First-principles data

RPBE//rev-vdW-DF2 run on the reaction RuO2* → RuO* + O* on Ru(0001) precovered with 3.9 CO per nm², 1.02 nm² cell finished: activation barrier from the adsorbed reactant = 0.61 eV, reverse activation barrier from the separately adsorbed products = 0.79 eV